Calculated properties

Within r²SCAN with semicore states, an In atom (bonded to 5 O at 2.05 to 2.21 Å) in amorphous InGaZnO4 with a low mass density of 4.75 g cm⁻³ (defect-free, quenched sample 1) (remark: such values missed their lab check, which had only other elements; a learned potential made the glass) is found to have a ¹¹⁵In C_Q of 337 MHz.